CuHg2Be2GaTe6 [P2221, No. 17]; r2SCAN+rVV10; magnetization M 0.00 μB per atom
BaLa2O2N [P-3m1]; r2SCAN+rVV10; magnetization M 0.00 μB per atom
Lu-Pt-Sn compound LuPtSn [P-62m, No. 189]; PBEsol; magnetization M 0.00 μB per atom
manganese vanadium tungsten selenide (MnVW4Se12) [Amm2, No. 38]; r2SCAN+rVV10; magnetization M 0.04 μB per atom
bismuth palladium oxide (Bi2PdO4) [P4/ncc, No. 130]; HSE06; magnetization M 0.00 μB per atom
thallium silver zinc selenide (TlAgZn2Se4) [I-42m, No. 121]; r2SCAN; magnetization M 0.00 μB per atom
barium indium oxide (Ba3In4O9) [R32, No. 155]; r2SCAN; magnetization M 0.00 μB per atom
Ag7CuP8N16 [P-4, No. 81]; r2SCANh; magnetization M 0.00 μB per atom